Relaxed structures from a DFT study of Ta on Hf's site next to interstitial O in HfZrO4 (Pc)

They can include metastable forms and reference structures, such as a clean host or a free molecule. Learned potentials proposed many of the starting structures, and made any amorphous part.

A periodic cell (Hf23O97TaZr24, charge +1), relaxed in HSE06:
145
Lattice="-5.2703 -10.0914 5.0721 -5.2277 5.0457 -10.1443 5.2845 -5.0457 -10.1443" pbc="T T T"
Zr -0.091 -1.181 -17.774
O -1.335 -4.86 -16.501
O -1.357 0.114 -16.468
O -0.692 -2.351 -16.032
Ta 0.178 -3.962 -15.41
Hf -2.417 -6.236 -15.223
Hf -2.428 -1.179 -15.191
O -3.752 -5.205 -13.955
O -1.064 -4.783 -14.043
O 0.571 -2.546 -13.997
O -3.805 -0.192 -13.961
O -1.191 0.21 -13.956
O -4.501 -7.904 -13.41
O -1.88 -7.169 -13.412
O -4.532 -2.869 -13.404
O -1.92 -2.128 -13.337
Zr -2.734 -8.885 -12.664
Zr -5.368 -6.232 -12.658
Zr -0.097 -6.184 -12.687
Zr -2.76 -3.829 -12.667
O 0.728 -2.955 -12.658
Zr -2.768 1.195 -12.686
Zr 2.638 -3.904 -12.586
Zr -0.179 -1.073 -12.576
O -4.02 -10.3 -11.381
O -1.41 -9.923 -11.387
O 1.311 -5.284 -11.411
O -3.995 -5.225 -11.408
O 3.937 -4.892 -11.37
O -1.354 -4.841 -11.442
O -4.008 -0.183 -11.411
O -1.382 0.215 -11.393
O -3.318 -7.895 -10.873
O -5.938 -7.238 -10.85
O -0.686 -7.231 -10.903
O -3.316 -2.861 -10.856
O -5.952 -2.189 -10.856
O -3.323 2.198 -10.879
O 2.049 -2.956 -10.658
O -0.678 -2.117 -10.714
Hf -2.412 -6.207 -10.16
Hf -5.058 1.166 -10.151
Hf -2.481 -11.294 -10.124
Hf -5.044 -8.913 -10.12
Hf 0.176 -8.921 -10.139
Hf 2.83 -6.249 -10.131
Hf -5.061 -3.885 -10.149
Hf 0.233 -3.859 -10.136
Hf -2.437 -1.18 -10.116
O -1.185 -9.941 -8.876
O -3.802 -5.235 -8.884
O 1.442 -5.248 -8.871
O -6.436 -4.863 -8.875
O -1.177 -4.857 -8.898
O 4.088 -4.866 -8.866
O -3.822 -0.191 -8.876
O -6.451 0.174 -8.892
O -1.18 0.193 -8.866
O -3.79 -10.207 -8.845
O -1.892 -7.226 -8.365
O -4.529 2.174 -8.373
O -1.968 -12.284 -8.321
O -4.538 -7.905 -8.315
O 0.716 -7.924 -8.331
O -7.171 -7.207 -8.318
O 3.353 -7.227 -8.345
O -4.541 -2.894 -8.349
O 0.701 -2.902 -8.273
O -7.183 -2.18 -8.344
O -1.94 -2.154 -8.286
Zr -5.42 -1.235 -7.664
Zr -0.138 -11.272 -7.601
Zr -2.746 -8.891 -7.585
Zr 2.47 -8.895 -7.625
Zr -5.388 -6.222 -7.599
Zr -0.138 -6.22 -7.61
Zr -8.023 -3.88 -7.607
Zr -2.761 -3.871 -7.607
Zr 2.497 -3.877 -7.602
Zr -0.145 -1.192 -7.594
Zr -2.749 1.184 -7.646
O -4.072 -0.198 -6.361
O -4.001 -10.277 -6.29
O 1.251 -10.284 -6.341
O -1.377 -9.911 -6.324
O -9.26 -5.23 -6.323
O -4.013 -5.22 -6.33
O 1.245 -5.249 -6.33
O -1.384 -4.86 -6.342
O -6.643 -4.849 -6.327
O -1.422 0.175 -6.32
O -3.397 2.135 -5.877
O -0.697 -12.295 -5.806
O -3.329 -7.893 -5.778
O 1.932 -7.911 -5.787
O -5.951 -7.219 -5.775
O -0.707 -7.235 -5.798
O -8.581 -2.857 -5.79
O 1.94 -2.882 -5.774
O -3.333 -2.842 -5.799
O -5.965 -2.182 -5.817
O -0.702 -2.178 -5.76
Hf 0.207 -13.961 -5.054
Hf 0.191 -8.918 -5.07
Hf -7.688 -6.217 -5.074
Hf -2.437 -6.21 -5.059
Hf -5.063 -3.86 -5.074
Hf 0.191 -3.882 -5.085
Hf -2.422 -11.271 -5.028
Hf -5.053 -8.892 -5.035
Hf -2.43 -1.183 -5.048
O -3.821 0.015 -3.879
O -3.813 -10.27 -3.778
O -1.172 -9.922 -3.797
O -9.064 -5.219 -3.789
O -3.827 -5.205 -3.799
O -1.199 -4.853 -3.809
O -6.444 -4.837 -3.789
O -1.165 0.166 -3.78
O -7.177 -7.217 -3.277
O -1.927 -7.22 -3.259
O 0.698 -2.887 -3.269
O -4.526 -2.802 -3.298
O -1.908 -12.258 -3.208
O -4.551 -7.907 -3.244
O -1.942 -2.141 -3.239
Zr -2.779 -8.908 -2.514
Zr -5.427 -6.221 -2.519
Zr -0.161 -6.226 -2.529
Zr -2.785 -3.855 -2.524
Zr -0.118 -1.204 -2.522
O -1.406 -9.909 -1.253
O -4.061 -5.226 -1.262
O -1.421 -4.872 -1.273
O -4.044 -10.281 -1.248
O -3.367 -7.901 -0.718
O -6.028 -7.253 -0.715
O -3.347 -2.887 -0.701
O -0.724 -2.211 -0.732
Hf -2.454 -11.276 0.005
Hf -5.091 -8.92 0.004
Hf -2.472 -6.215 -0.009
O -3.829 -10.279 1.273
O -3.846 -5.229 1.262
O -4.582 -7.922 1.813

A periodic cell (Hf23O97TaZr24, charge -1), relaxed in HSE06:
145
Lattice="-5.2703 -10.0914 5.0721 -5.2277 5.0457 -10.1443 5.2845 -5.0457 -10.1443" pbc="T T T"
Zr -0.023 -1.332 -17.712
O -1.371 -4.875 -16.458
O -1.334 0.116 -16.489
O -0.65 -2.154 -15.549
Ta 0.286 -3.836 -15.261
Hf -2.41 -6.214 -15.211
Hf -2.436 -1.175 -15.184
O -1.103 -4.801 -14.018
O -3.836 -0.197 -13.978
O -1.168 0.19 -13.961
O -3.769 -5.2 -13.941
O -4.502 -7.855 -13.373
O -1.875 -7.179 -13.41
O -4.541 -2.876 -13.4
O 0.681 -2.919 -13.38
O -1.982 -2.102 -13.28
Zr -2.746 1.157 -12.758
Zr -5.382 -6.217 -12.664
Zr -0.105 -6.196 -12.694
Zr 2.503 -3.859 -12.705
Zr -2.756 -3.839 -12.651
Zr -0.139 -1.192 -12.68
Zr -2.695 -8.868 -12.638
O -3.953 -10.38 -11.37
O -1.347 -9.89 -11.367
O -4.008 -5.235 -11.386
O 1.264 -5.233 -11.409
O -1.374 -4.86 -11.429
O 3.866 -4.846 -11.415
O -4.005 -0.215 -11.423
O -1.38 0.182 -11.425
O -3.311 2.183 -11.128
O -5.947 -7.264 -10.879
O -0.7 -7.228 -10.87
O 1.939 -2.857 -10.874
O -5.952 -2.202 -10.87
O -3.317 -7.925 -10.826
O -3.32 -2.872 -10.829
O -0.691 -2.181 -10.84
Hf -5.046 -8.948 -10.151
Hf 2.861 -6.208 -10.151
Hf -5.025 1.202 -10.235
Hf -2.374 -11.252 -10.069
Hf 0.207 -8.904 -10.137
Hf -2.425 -6.21 -10.132
Hf -5.059 -3.873 -10.114
Hf 0.218 -3.863 -10.142
Hf -2.429 -1.157 -10.146
O -4.284 2.707 -9.059
O -3.809 -10.275 -8.854
O -1.169 -9.908 -8.852
O -3.804 -5.218 -8.856
O 1.47 -5.235 -8.886
O -1.171 -4.871 -8.895
O 4.111 -4.912 -8.887
O -3.821 -0.085 -8.871
O -6.423 0.207 -8.915
O -1.184 0.171 -8.9
O -6.424 -4.87 -8.845
O -7.146 -7.24 -8.38
O -4.553 -7.923 -8.319
O 0.739 -7.912 -8.323
O 3.411 -7.253 -8.318
O -1.905 -7.226 -8.334
O 0.726 -2.88 -8.339
O -4.539 -2.83 -8.331
O -7.161 -2.167 -8.33
O -1.927 -2.168 -8.336
O -1.907 -12.212 -8.212
Zr -0.115 -11.283 -7.569
Zr -2.78 -8.903 -7.585
Zr 2.501 -8.922 -7.612
Zr -0.138 -6.228 -7.611
Zr -8.007 -3.869 -7.557
Zr 2.529 -3.894 -7.608
Zr -2.785 -3.85 -7.592
Zr -0.145 -1.177 -7.629
Zr -5.404 -1.138 -7.603
Zr -5.441 -6.251 -7.547
Zr -2.849 1.198 -7.498
O -4.817 1.728 -7.068
O 1.238 -5.235 -6.354
O -1.405 -4.877 -6.356
O -1.403 0.189 -6.357
O -4.029 -10.283 -6.328
O 1.241 -10.257 -6.321
O -1.393 -9.887 -6.312
O -9.33 -5.239 -6.286
O -4.052 -5.247 -6.317
O -6.708 -4.901 -6.29
O -3.994 -0.334 -6.233
O -3.35 -7.894 -5.793
O 1.949 -7.901 -5.791
O -0.699 -7.226 -5.787
O -3.324 -2.918 -5.765
O 1.942 -2.88 -5.81
O -8.605 -2.825 -5.806
O -5.98 -2.219 -5.808
O -0.715 -2.198 -5.839
O -0.683 -12.249 -5.744
O -6.018 -7.25 -5.718
O -3.169 2.021 -5.383
Hf -2.437 -11.27 -5.072
Hf -5.086 -8.926 -5.067
Hf 0.187 -8.911 -5.061
Hf -2.454 -6.21 -5.07
Hf -5.107 -3.899 -5.055
Hf 0.175 -3.872 -5.109
Hf -2.435 -1.205 -5.079
Hf 0.192 -13.949 -5.022
Hf -7.859 -6.34 -4.947
O -3.816 -10.276 -3.8
O -1.194 -9.908 -3.793
O -3.813 -5.227 -3.787
O -9.004 -5.034 -3.764
O -6.428 -4.897 -3.764
O -1.202 -4.861 -3.827
O -3.848 -0.17 -3.815
O -1.188 0.174 -3.816
O 0.698 -2.852 -3.364
O -1.919 -12.285 -3.272
O -1.935 -7.229 -3.273
O -4.564 -2.866 -3.252
O -1.942 -2.171 -3.297
O -4.56 -7.927 -3.249
O -7.196 -7.223 -3.092
Zr -2.786 -8.915 -2.524
Zr -5.389 -6.228 -2.504
Zr -0.176 -6.234 -2.545
Zr -2.778 -3.842 -2.526
Zr -0.144 -1.188 -2.543
O -4.045 -10.289 -1.254
O -1.418 -4.891 -1.293
O -1.417 -9.913 -1.237
O -4.026 -5.224 -1.244
O -0.819 -2.258 -0.882
O -3.346 -7.903 -0.724
O -5.943 -7.211 -0.65
O -3.363 -2.851 -0.705
Hf -2.453 -11.283 0.008
Hf -5.073 -8.92 0.014
Hf -2.449 -6.222 0.003
O -3.812 -10.262 1.284
O -3.827 -5.229 1.277
O -4.568 -7.922 1.822

A periodic cell (Hf23O97TaZr24, charge -2, net moment 1 μB), relaxed in HSE06:
145
Lattice="-5.2703 -10.0914 5.0721 -5.2277 5.0457 -10.1443 5.2845 -5.0457 -10.1443" pbc="T T T"
Zr 0.013 -1.314 -17.618
O -1.404 -4.9 -16.548
O -1.402 0.123 -16.456
O -0.725 -2.262 -15.8
Hf -2.394 -6.185 -15.225
Hf -2.441 -1.19 -15.2
Ta 0.438 -3.762 -15.083
O -1.15 -4.777 -14.001
O -3.825 -0.184 -13.97
O -3.783 -5.213 -13.948
O -1.191 0.194 -13.947
O -4.5 -7.897 -13.4
O -1.894 -7.188 -13.41
O -4.526 -2.875 -13.403
O -1.958 -2.112 -13.328
O 0.589 -2.968 -13.139
Zr -5.368 -6.225 -12.686
Zr -0.149 -6.216 -12.686
Zr -2.735 -3.861 -12.682
Zr 2.493 -3.882 -12.677
Zr -2.75 1.174 -12.716
Zr -2.747 -8.908 -12.623
Zr -0.155 -1.165 -12.646
O -4.103 -10.087 -11.424
O -1.427 -9.985 -11.395
O 1.272 -5.254 -11.378
O -4.008 -5.22 -11.402
O -1.37 -4.865 -11.412
O 3.899 -4.863 -11.396
O -3.995 -0.214 -11.441
O -1.379 0.195 -11.412
O -3.324 2.201 -10.964
O -0.705 -7.259 -10.857
O -5.953 -7.23 -10.887
O -5.949 -2.195 -10.879
O -3.32 -7.855 -10.829
O -3.306 -2.875 -10.841
O 1.966 -2.884 -10.78
O -0.681 -2.165 -10.796
Hf -2.421 -1.182 -10.153
Hf -5.072 1.14 -10.228
Hf -5.088 -8.89 -10.128
Hf 0.169 -8.945 -10.139
Hf -2.417 -6.208 -10.125
Hf 2.86 -6.223 -10.114
Hf -5.053 -3.862 -10.136
Hf 0.231 -3.87 -10.14
Hf -2.483 -11.495 -10.036
O -3.855 -10.34 -8.883
O -1.198 -9.933 -8.878
O -3.798 -5.218 -8.862
O 1.464 -5.245 -8.863
O -6.416 -4.871 -8.876
O -1.164 -4.866 -8.877
O 4.113 -4.889 -8.854
O -3.819 -0.197 -8.898
O -6.432 0.167 -8.924
O -1.174 0.165 -8.91
O -4.542 2.185 -8.59
O -7.139 -7.231 -8.363
O -4.523 -7.93 -8.318
O 0.698 -7.928 -8.334
O -1.915 -7.229 -8.314
O 3.382 -7.238 -8.293
O -4.55 -2.858 -8.323
O 0.716 -2.893 -8.305
O -7.16 -2.179 -8.348
O -1.922 -2.166 -8.329
O -1.936 -12.122 -8.017
Zr -2.811 1.208 -7.686
Zr -0.122 -11.27 -7.561
Zr -2.763 -8.952 -7.625
Zr 2.493 -8.912 -7.614
Zr -5.384 -6.226 -7.603
Zr -0.139 -6.236 -7.603
Zr 2.521 -3.893 -7.599
Zr -8.023 -3.848 -7.593
Zr -2.778 -3.833 -7.586
Zr -0.144 -1.187 -7.621
Zr -5.403 -1.145 -7.584
O -1.38 0.206 -6.383
O -3.655 2.652 -6.433
O -4.017 -10.271 -6.328
O 1.23 -10.257 -6.313
O -1.378 -9.865 -6.308
O -9.274 -5.228 -6.316
O -4.029 -5.206 -6.32
O 1.211 -5.223 -6.339
O -6.65 -4.86 -6.334
O -1.414 -4.853 -6.34
O -4.002 -0.066 -6.335
O -3.328 -7.9 -5.798
O 1.896 -7.896 -5.804
O -5.948 -7.233 -5.827
O -0.699 -7.207 -5.771
O 1.934 -2.87 -5.781
O -8.575 -2.838 -5.81
O -3.344 -2.803 -5.788
O -5.95 -2.18 -5.791
O -0.72 -2.175 -5.811
O -0.645 -12.245 -5.685
Hf -2.418 -11.28 -5.072
Hf -5.062 -8.902 -5.065
Hf 0.179 -8.908 -5.067
Hf -7.701 -6.225 -5.085
Hf -2.451 -6.216 -5.074
Hf 0.168 -3.86 -5.096
Hf -2.439 -1.09 -5.063
Hf 0.197 -13.977 -5.022
Hf -5.068 -3.855 -5.049
O -2.895 1.585 -4.584
O -3.812 -10.275 -3.808
O -1.191 -9.907 -3.791
O -9.023 -5.227 -3.78
O -3.822 -5.237 -3.798
O -6.443 -4.865 -3.805
O -1.201 -4.866 -3.823
O -3.926 -0.36 -3.753
O -1.102 0.083 -3.788
O -7.107 -7.273 -3.378
O -4.54 -7.92 -3.253
O -1.926 -7.232 -3.273
O 0.71 -2.877 -3.3
O -1.932 -2.196 -3.284
O -1.925 -12.263 -3.236
O -4.59 -2.927 -3.207
Zr -0.166 -6.234 -2.563
Zr -2.78 -8.918 -2.534
Zr -5.438 -6.222 -2.524
Zr -2.799 -3.838 -2.524
Zr -0.127 -1.213 -2.511
O -4.029 -10.299 -1.263
O -1.406 -9.9 -1.255
O -1.429 -4.897 -1.296
O -4.061 -5.254 -1.248
O -0.761 -2.234 -0.784
O -3.357 -7.919 -0.717
O -6.013 -7.28 -0.701
O -3.344 -2.882 -0.68
Hf -2.45 -11.266 -0.005
Hf -5.082 -8.954 -0.002
Hf -2.465 -6.229 -0.003
O -3.793 -10.268 1.274
O -3.838 -5.239 1.271
O -4.592 -7.922 1.805

A periodic cell (Hf23O97TaZr24, charge +1), relaxed in DD-r2SCAN (20.5% exact exchange):
145
Lattice="-5.2573 -10.0683 5.0593 -5.2122 5.0342 -10.1186 5.2723 -5.0342 -10.1186" pbc="T T T"
Zr -0.088 -1.177 -17.732
O -1.322 -4.846 -16.463
O -1.343 0.12 -16.429
O -0.687 -2.34 -15.982
Ta 0.18 -3.954 -15.372
Hf -2.41 -6.221 -15.188
Hf -2.417 -1.175 -15.157
O -1.071 -4.762 -14.011
O 0.576 -2.556 -13.952
O -3.75 -5.202 -13.925
O -3.8 -0.199 -13.931
O -1.191 0.213 -13.926
O -4.496 -7.898 -13.368
O -1.882 -7.141 -13.371
O -4.524 -2.874 -13.361
O -1.915 -2.116 -13.297
Zr -0.094 -6.168 -12.658
Zr -2.758 1.19 -12.657
Zr -2.725 -8.866 -12.634
Zr -5.35 -6.215 -12.63
Zr 2.628 -3.895 -12.557
Zr -2.748 -3.824 -12.641
O 0.704 -2.973 -12.61
Zr -0.17 -1.072 -12.549
O -4.001 -10.278 -11.355
O -1.397 -9.898 -11.36
O 1.316 -5.277 -11.384
O -3.974 -5.216 -11.382
O -1.342 -4.826 -11.413
O -3.987 -0.187 -11.384
O -1.367 0.22 -11.367
O 3.933 -4.876 -11.346
O -0.68 -7.211 -10.866
O -3.305 -7.881 -10.835
O -5.917 -7.216 -10.812
O -3.3 -2.859 -10.819
O -5.93 -2.179 -10.816
O -3.309 2.188 -10.84
O -0.668 -2.104 -10.67
O 2.049 -2.953 -10.618
Hf -2.474 -11.265 -10.101
Hf -5.031 -8.894 -10.099
Hf 0.176 -8.903 -10.116
Hf -2.406 -6.191 -10.137
Hf 2.823 -6.232 -10.109
Hf -5.045 -3.878 -10.127
Hf 0.23 -3.852 -10.113
Hf -2.43 -1.174 -10.094
Hf -5.045 1.161 -10.13
O -1.189 -9.911 -8.859
O -3.8 -5.231 -8.867
O 1.43 -5.243 -8.855
O -6.427 -4.844 -8.859
O -1.182 -4.838 -8.88
O 4.07 -4.848 -8.85
O -3.82 -0.199 -8.86
O -6.441 0.181 -8.875
O -1.185 0.201 -8.851
O -3.788 -10.192 -8.827
O -1.974 -12.242 -8.287
O -4.534 -7.899 -8.285
O 0.705 -7.917 -8.302
O -7.16 -7.18 -8.29
O -1.894 -7.198 -8.335
O 3.336 -7.199 -8.316
O -4.537 -2.9 -8.319
O -7.173 -2.163 -8.315
O -1.944 -2.137 -8.256
O -4.526 2.157 -8.344
O 0.691 -2.908 -8.242
Zr -0.137 -11.244 -7.585
Zr -2.737 -8.873 -7.569
Zr 2.466 -8.877 -7.61
Zr -5.373 -6.206 -7.583
Zr -0.135 -6.204 -7.593
Zr -8.001 -3.872 -7.592
Zr -2.752 -3.864 -7.591
Zr 2.492 -3.869 -7.587
Zr -5.403 -1.23 -7.648
Zr -0.143 -1.188 -7.58
Zr -2.741 1.18 -7.63
O -3.98 -10.259 -6.277
O 1.256 -10.264 -6.328
O -1.365 -9.885 -6.31
O -9.229 -5.222 -6.31
O -3.994 -5.212 -6.317
O 1.252 -5.241 -6.317
O -6.617 -4.834 -6.314
O -1.372 -4.845 -6.328
O -4.053 -0.199 -6.347
O -1.411 0.179 -6.307
O -3.387 2.13 -5.854
O -0.691 -12.261 -5.78
O -3.316 -7.88 -5.753
O 1.931 -7.898 -5.761
O -0.701 -7.214 -5.772
O -8.554 -2.855 -5.765
O -3.321 -2.839 -5.773
O -5.945 -2.172 -5.791
O -5.931 -7.198 -5.749
O 1.939 -2.879 -5.749
O -0.696 -2.169 -5.734
Hf 0.19 -8.899 -5.061
Hf -7.669 -6.2 -5.064
Hf -5.05 -3.854 -5.064
Hf 0.19 -3.875 -5.075
Hf 0.206 -13.931 -5.044
Hf -2.416 -11.243 -5.019
Hf -5.04 -8.875 -5.027
Hf -2.432 -6.193 -5.05
Hf -2.424 -1.177 -5.04
O -3.823 0.004 -3.872
O -3.812 -10.255 -3.775
O -1.178 -9.891 -3.793
O -9.048 -5.214 -3.786
O -3.825 -5.201 -3.795
O -6.435 -4.819 -3.786
O -1.204 -4.834 -3.805
O -1.172 0.174 -3.778
O -7.167 -7.189 -3.26
O 0.686 -2.892 -3.252
O -4.523 -2.808 -3.28
O -1.912 -12.217 -3.19
O -4.548 -7.901 -3.228
O -1.93 -7.192 -3.242
O -1.948 -2.124 -3.223
Zr -2.77 -8.89 -2.512
Zr -5.411 -6.206 -2.516
Zr -0.159 -6.21 -2.527
Zr -2.777 -3.848 -2.521
Zr -0.119 -1.199 -2.52
O -1.394 -9.882 -1.253
O -4.043 -5.218 -1.261
O -1.409 -4.856 -1.271
O -4.026 -10.262 -1.248
O -3.355 -7.887 -0.706
O -6.01 -7.233 -0.701
O -3.335 -2.885 -0.687
O -0.72 -2.2 -0.72
Hf -2.449 -11.248 0.001
Hf -5.079 -8.902 0
Hf -2.467 -6.199 -0.012
O -3.829 -10.263 1.263
O -3.845 -5.224 1.253
O -4.58 -7.916 1.817

A periodic cell (Hf23O97TaZr24, charge -1), relaxed in DD-r2SCAN (20.5% exact exchange):
145
Lattice="-5.2573 -10.0683 5.0593 -5.2122 5.0342 -10.1186 5.2723 -5.0342 -10.1186" pbc="T T T"
Zr -0.01 -1.318 -17.678
O -1.316 0.12 -16.452
O -1.354 -4.858 -16.413
O -0.636 -2.138 -15.482
Hf -2.4 -6.195 -15.173
Ta 0.284 -3.824 -15.219
Hf -2.424 -1.166 -15.149
O -1.109 -4.778 -13.981
O -3.831 -0.202 -13.951
O -3.765 -5.194 -13.911
O -1.168 0.2 -13.934
O -1.875 -7.149 -13.366
O -4.533 -2.88 -13.357
O -4.494 -7.847 -13.33
O 0.675 -2.925 -13.326
O -1.984 -2.081 -13.234
Zr -0.1 -6.179 -12.662
Zr 2.502 -3.848 -12.679
Zr -0.134 -1.184 -12.655
Zr -2.736 1.157 -12.733
Zr -2.686 -8.849 -12.608
Zr -5.363 -6.197 -12.638
Zr -2.742 -3.83 -12.623
O -3.985 -5.224 -11.36
O 1.275 -5.223 -11.384
O -1.358 -4.842 -11.399
O 3.869 -4.827 -11.389
O -3.983 -0.215 -11.4
O -1.365 0.19 -11.4
O -3.93 -10.356 -11.343
O -1.331 -9.861 -11.341
O -3.297 2.182 -11.103
O -3.3 -7.908 -10.788
O -5.924 -7.24 -10.843
O -0.691 -7.204 -10.829
O -3.303 -2.868 -10.79
O 1.943 -2.853 -10.832
O -5.928 -2.189 -10.832
O -0.681 -2.166 -10.8
Hf -5.008 1.197 -10.217
Hf -5.031 -8.926 -10.129
Hf 0.211 -8.884 -10.113
Hf -2.416 -6.191 -10.108
Hf 2.856 -6.188 -10.13
Hf -5.042 -3.863 -10.092
Hf 0.221 -3.853 -10.12
Hf -2.419 -1.148 -10.125
Hf -2.365 -11.224 -10.046
O -4.26 2.687 -9.035
O 1.46 -5.228 -8.869
O 4.095 -4.889 -8.871
O -1.174 -4.846 -8.876
O -3.817 -0.088 -8.856
O -6.407 0.22 -8.895
O -1.191 0.187 -8.881
O -3.804 -10.256 -8.839
O -1.17 -9.875 -8.835
O -3.801 -5.213 -8.838
O -6.412 -4.848 -8.829
O -7.129 -7.21 -8.355
O -4.545 -7.913 -8.291
O 0.735 -7.902 -8.292
O -1.904 -7.195 -8.304
O 3.402 -7.221 -8.291
O 0.719 -2.882 -8.307
O -4.532 -2.832 -8.302
O -7.147 -2.147 -8.3
O -1.928 -2.146 -8.307
O -1.908 -12.168 -8.181
Zr -0.109 -11.251 -7.553
Zr -2.768 -8.883 -7.57
Zr 2.502 -8.898 -7.596
Zr -0.133 -6.209 -7.596
Zr 2.526 -3.882 -7.592
Zr -2.774 -3.84 -7.577
Zr -0.143 -1.168 -7.613
Zr -5.384 -1.131 -7.586
Zr -5.422 -6.231 -7.533
Zr -7.983 -3.859 -7.541
Zr -2.841 1.198 -7.487
O -4.806 1.734 -7.042
O -4.008 -10.261 -6.316
O 1.249 -10.234 -6.307
O -1.378 -9.856 -6.299
O -9.293 -5.228 -6.269
O -4.03 -5.234 -6.303
O 1.247 -5.224 -6.342
O -6.678 -4.883 -6.277
O -1.39 -4.859 -6.342
O -1.387 0.199 -6.343
O -3.972 -0.33 -6.227
O -3.336 -7.877 -5.768
O 1.953 -7.884 -5.764
O -0.69 -7.202 -5.76
O 1.944 -2.876 -5.784
O -8.576 -2.82 -5.781
O -5.958 -2.206 -5.781
O -0.708 -2.185 -5.816
O -0.674 -12.212 -5.719
O -5.998 -7.225 -5.689
O -3.309 -2.912 -5.739
O -3.158 2.015 -5.353
Hf -2.43 -11.239 -5.064
Hf -5.073 -8.904 -5.058
Hf 0.189 -8.89 -5.052
Hf -2.446 -6.191 -5.06
Hf 0.176 -3.863 -5.101
Hf -2.425 -1.196 -5.069
Hf 0.193 -13.915 -5.015
Hf -5.092 -3.89 -5.045
Hf -7.836 -6.323 -4.936
O -3.814 -10.257 -3.798
O -1.198 -9.874 -3.79
O -3.809 -5.219 -3.783
O -8.992 -5.032 -3.754
O -6.42 -4.876 -3.761
O -1.205 -4.839 -3.822
O -3.846 -0.175 -3.814
O -1.189 0.183 -3.812
O 0.689 -2.855 -3.351
O -1.921 -12.241 -3.255
O -1.936 -7.199 -3.258
O -1.943 -2.15 -3.281
O -4.554 -7.917 -3.232
O -4.559 -2.869 -3.234
O -7.181 -7.19 -3.069
Zr -2.777 -8.893 -2.522
Zr -5.372 -6.208 -2.501
Zr -0.173 -6.217 -2.544
Zr -2.767 -3.831 -2.523
Zr -0.14 -1.182 -2.539
O -4.024 -10.267 -1.254
O -1.405 -4.874 -1.291
O -1.403 -9.883 -1.238
O -4.005 -5.212 -1.242
O -0.813 -2.247 -0.873
O -3.332 -7.886 -0.713
O -3.348 -2.846 -0.692
O -5.921 -7.187 -0.634
Hf -2.444 -11.252 0.003
Hf -5.058 -8.9 0.01
Hf -2.441 -6.203 0
O -3.808 -10.243 1.275
O -3.821 -5.22 1.269
O -4.563 -7.912 1.826
